Compound & Space group & System & Functional & Remark & Calculated min. direct gap [eV] & measured \\
\hline
monoclinic Cd8S6TeSe & Pm & - & HSE & - & 1.044 & - \\
monoclinic CBr3F3Ge & C2/m & at 2 GPa & r²SCAN+D3(BJ) & - & 3.716 & - \\
tetragonal OsO4 (osmium tetraoxide) & I-42m & - & rev-vdW-DF2 & - & 3.231 & - \\
trigonal Cd4S2SeTe & P3m1 & -1% uniaxial strain along [0001] & r²SCAN & - & 0.449 & - \\
monoclinic InAl2P3 & C2/m & - & r²SCAN & - & 0.917 & - \\
rhombohedral PbHg3S3Te & R3m & on the lattice of PbCd3S3Te & PBEsol+D3 & doubtful: the gap is so narrow that the bands may be crossed or inverted & 0.146 & - \\
rhombohedral CsBiS2 & R3m & - & DD-RSH-CAM & - & 2.421 & CsBiS2 (β, CsSbS2 type, P21/c): band gap 1.43 eV \\
tetragonal PbSnTe2 & P4/mmm & - & HSEsol & - & 0.304 & - \\